Calculated properties

Within r2SCAN+rVV10//rev-vdW-DF2, Zn(C<sub>2</sub>H<sub>5</sub>)<sub>2</sub>_ads + MoF<sub>6</sub>_ads → Zn(C<sub>2</sub>H<sub>5</sub>)<sub>2</sub>F_ads + MoF<sub>5</sub>_ads over Mo(110) (remark: the same calculation in rev-vdW-DF2 missed its lab check; an adsorbed state has a lower form, perhaps behind a barrier; the path may rise further; only an estimate, as no saddle converged; further bonds break past the saddle) is found to have a ΔE‡ from the separately adsorbed reactants of 0.00 eV.
Within rev-vdW-DF2, CH<sub>2</sub>CHCO* + O* → CHCHCO* + OH* on Rh(111) (remark: this method missed its lab check) is found to have a ΔE‡ from the separately adsorbed reactants of 1.46 eV.
Ru(C<sub>2</sub>H<sub>5</sub>)* + O* → Ru(CH<sub>3</sub>CH)* + OH* on Ru(0001) was studied in rev-vdW-DF2 (remark: this method missed its lab check), where its ΔE‡ from the separately adsorbed reactants equals 1.36 eV.
Within RPBE//rev-vdW-DF2, the step SiF* + H* → HF* + Si* on the (110) facet of W (remark: a lower path, on which other bonds change too, may exist) is found to have a ΔE‡ from the separately adsorbed reactants of 2.63 eV.
Within rev-vdW-DF2, the reaction Sc(MeCp)3* + H* → Sc(MeCp)2* + MeCpH* on Al/Sc-terminated Al3Sc(111) (MeCpH: 1-methylcyclopentadiene) (remark: this method missed its lab check; the saddle is only one stage's, and another may be higher; DFT didn't follow the whole path) is found to have a ΔE‡ from the separately adsorbed reactants of 1.32 eV.
Within rev-vdW-DF2, the reaction Ru(C2H5)F4* + H* → RuF4* + C2H6* on Al-terminated RuAl(100) (remark: this method missed its lab check; the saddle is only one stage's, and another may be higher; a much lower path may exist; DFT didn't follow the whole path) is found to have a ΔE‡ from the separately adsorbed reactants of 1.27 eV.
Within RPBE//rev-vdW-DF2, the reaction MoCl* + H* → Mo* + HCl* on Si-terminated Mo5Si3(110) (remark: the saddle is mainly another motion than the bond's breaking) is found to have a ΔE‡ from the separately adsorbed reactants of 2.39 eV.
Within r2SCAN+rVV10//rev-vdW-DF2, the reaction CH3N(C)CHCN(CH)CH3* + O* → CH3N(C)CHCN(C)CH3* + OH* on Co(0001) (remark: the same calculation in rev-vdW-DF2 missed its lab check) is found to have a ΔE‡ from the separately adsorbed reactants of 0.98 eV.
Within optB88-vdW//rev-vdW-DF2, the reaction Ti(N(CH3)2)2* + H* → Ti(N(CH3)2)* + HN(CH3)2* on Al-terminated Al3Ti(110) (remark: the same calculation in rev-vdW-DF2 missed its lab check; the saddle is only one stage's, and another may be higher; DFT didn't follow the whole path) is found to have a ΔE‡ from the separately adsorbed reactants of 1.47 eV.
Within RPBE//rev-vdW-DF2, the reaction Ir(C2H4)2(Cp)* + O* → Ir(cyclo[CCHCHCHCH])(C2H4)2* + OH* on Ir(211) is found to have a ΔE‡ from the separately adsorbed reactants of 0.70 eV.
the conversion of adsorbed AlH(CH<sub>3</sub>)<sub>2</sub>Cl and adsorbed Rh(CO)<sub>2</sub> into adsorbed Rh(CH<sub>3</sub>)(CO)<sub>2</sub> and adsorbed AlH(CH<sub>3</sub>)Cl on Al/Rh-terminated RhAl(110) was studied in rev-vdW-DF2 (remark: this method missed its lab check; a bond is so stretched that an adsorbate may be little more than its pieces; the barrier may be far too high, as the path may not begin at the reactant's lowest pose), where its ΔE‡ from the separately adsorbed reactants equals 1.20 eV.
Within RPBE//rev-vdW-DF2, H transfer from H<sub>2</sub>O* to Me-amd* to form HMe-amd* and OH* on Ni(111) (HMe-amd: N,N'-dimethylacetamidine, Me-amd: N,N'-dimethylacetamidinate) is found to have a ΔE‡ from the separately adsorbed reactants of 0.63 eV.